First-principles data

HSE03 predicts that Zn substituting for Pd in PtPdCu6 (P4/mmm) (1 in 4) has a density of states N(E) averaged over approximately EF ± 0.4 eV of 0.224 states/eV per atom.